Within HSE06, the cobalt aluminum oxide Co2AlO4 (Imma) is found to have an electronic contribution to the dielectric constant of 4.53, a refractive index n of 2.13, a n_max − n_min of 0.101, a normal-incidence reflectivity from ε∞ of 0.130 and an electronic polarizability volume of 8.56 Å³ per formula unit.
the potassium cobalt oxide K6Co2O5 (P42/mnm) was studied in HSE06, where its electronic contribution to the dielectric constant equals 2.91, its refractive index n equals 1.71, its n_max − n_min equals 0.033, its normal-incidence reflectivity from ε∞ equals 0.068 and its electronic polarizability volume equals 23.7 Å³ per formula unit.
Within HSE06, the barium palladium fluoride BaPdF5 (P-1) is found to have an electronic contribution to the dielectric constant of 2.94, a refractive index n of 1.71, a n_max − n_min of 0.227, a normal-incidence reflectivity from ε∞ of 0.069 and an electronic polarizability volume of 9.73 Å³ per formula unit.
SrGa2SiO6 (C2/c) was studied in r²SCAN (remark: has imaginary modes), where its electronic contribution to the dielectric constant equals 2.97, its refractive index n equals 1.72, its n_max − n_min equals 0.086, its normal-incidence reflectivity from ε∞ equals 0.071, its electronic polarizability volume equals 12.9 Å³ per formula unit and its highest polar longitudinal optical phonon frequency equals 1106 cm-1.
MgV2O2F6 (P1) was studied in r²SCAN+U and HSE06, where its electronic contribution to the dielectric constant equals 2.65, its ionic contribution to the dielectric constant equals 3.62, its refractive index n equals 1.63, its n_max − n_min equals 0.282, its normal-incidence reflectivity from ε∞ equals 0.057 and its electronic polarizability volume equals 12.7 Å³ per formula unit.
Pb2Cu(BO3)2 (P21/c) was studied in r²SCAN and HSE06, where its electronic contribution to the dielectric constant equals 4.28, its ionic contribution to the dielectric constant equals 13.7, its refractive index n equals 2.07, its n_max − n_min equals 0.133, its normal-incidence reflectivity from ε∞ equals 0.121 and its electronic polarizability volume equals 17.4 Å³ per formula unit.
Within HSE06, C18H6Ca3O12 (R-3) is found to have an electronic contribution to the dielectric constant of 2.81, a refractive index n of 1.68, a n_max − n_min of 0.339, a normal-incidence reflectivity from ε∞ of 0.064 and an electronic polarizability volume of 39.3 Å³ per formula unit.
Within HSE06, MnGeF4 (Pmn21) is found to have an electronic contribution to the dielectric constant of 2.50, a refractive index n of 1.58, a n_max − n_min of 0.010, a normal-incidence reflectivity from ε∞ of 0.051 and an electronic polarizability volume of 7.08 Å³ per formula unit.
Within HSE06, MnW(PO4)2 (P21/m) is found to have an electronic contribution to the dielectric constant of 3.21, a refractive index n of 1.79, a n_max − n_min of 0.057, a normal-incidence reflectivity from ε∞ of 0.081 and an electronic polarizability volume of 14.9 Å³ per formula unit.
SrThBr6 (Pmma) was studied in r²SCAN and r²SCAN+rVV10, where its electronic contribution to the dielectric constant equals 4.15, its ionic contribution to the dielectric constant equals 5.71, its refractive index n equals 2.04, its n_max − n_min equals 0.139, its normal-incidence reflectivity from ε∞ equals 0.117 and its electronic polarizability volume equals 29.1 Å³ per formula unit.
half-Heusler CePdBi was studied in HSE06, where its electronic contribution to the dielectric constant equals 17.0, its refractive index n equals 4.12, its n_max − n_min equals 0.000, its normal-incidence reflectivity from ε∞ equals 0.371 and its electronic polarizability volume equals 16.0 Å³ per formula unit.
Within r²SCAN and HSE06, Cu(AsF6)F (Imma) is found to have an electronic contribution to the dielectric constant of 1.98, an ionic contribution to the dielectric constant of 2.61, a refractive index n of 1.41, a n_max − n_min of 0.057, a normal-incidence reflectivity from ε∞ of 0.029 and an electronic polarizability volume of 7.42 Å³ per formula unit.